DFT results

* Hf3SeS5, sheet: revPBE (remark: doubtful: it includes the strain energy of another functional's geometry) ΔE_mix vs. isostructural 2D HfSe2 and 2D HfS2 -0.060 meV atom⁻¹